## SbAsSe3 (space group R3m, rhombohedral)
r2SCAN results
formation energy from the elements: -0.16 eV atom⁻¹

## Cs4Sn2Te7 (space group C2/c)
r2SCAN+rVV10 results
mass density: 4.66 g/cm3
energy relative to competing phases: 6 meV per atom
cohesive energy per atom: 2.94 eV atom⁻¹
measured: Cs4Sn2Te7 (monoclinic): density 4.64 g/cm³ (calculated from lattice parameters, X-ray)

## Sr2IrH5 (space group I4mm)
r2SCAN results
average volume per atom: 13.9 A^3/atom

## Sn3(BO3)2 (space group R-3c, rhombohedral)
DD-r2SCANH with spin-orbit coupling results
theoretical bandgap energy: 3.96 eV

## NaZr2S3Cl3 (space group P31m, trigonal)
r2SCAN+rVV10 results
average volume per atom: 24.6 A^3/atom

## TlSeCN (space group Pbcm, orthorhombic)
r2SCAN results
ε_∞: 4.95

## Y3Co3Ga8 (space group Immm, orthorhombic)
r2SCAN results
average volume per atom: 17.0 A^3/atom

## La3Y2C (space group P63/mmc)
PBEsol results
logarithmically averaged phonon energy ħω_log: 6.7 meV
London penetration depth λ_L in the clean limit: 86 nm
superconducting coherence length in the clean limit: 82 nm
Fermi-surface variation of the superconducting energy gap Δ: 97 %
product λ⟨ω²⟩ of EPC constant and mean square phonon frequency: 73 meV²

## full-Heusler Co2FeSi
PBEsol results
average current spin polarisation with electron–phonon scattering alone: 95 %
phonon-limited current spin polarization P, maximized over direction: 95 %
magnitude of the average transport spin polarization (electron–phonon scattering only): 95 %
phonon-limited electrical resistivity at 300 K in the lowest-resistivity direction: 7.02 uOhm cm

## Cs2SrI4 (space group I4/mmm, tetragonal)
HSE06 results
theoretical minimum direct energy gap: 4.10 eV

## Hg2In4SeS7 (space group R3m, rhombohedral), gap: HSE06, wavelength: 589, thickness: 500
r2SCAN with independent particles and HSE06's gap, at long wavelengths results
n(0) (IPA): 2.73
static birefringence Δn (IPA): 0.003

## Cs2Mo2O7 (space group Cmce, orthorhombic)
r2SCAN results
mass density: 4.19 g/cm3
cohesive energy per atom: 5.17 eV atom⁻¹